DFT results

formula; symmetry; functional; result
Ag5 La1; No. 191; optB88-vdW; mean atomic volume 21.7 Å3/atom
Al1 Mg2 Pt1; No. 194; DFT (LDA); mean atomic volume 17.2 Å3/atom
Bi3 Sb1 Sc4 Se4; No. 107; DFT (PBEsol); E_f -1.09 eV atom⁻¹
TeSe2; R-3m; HSE06+D3; calculated Eg 0.51 eV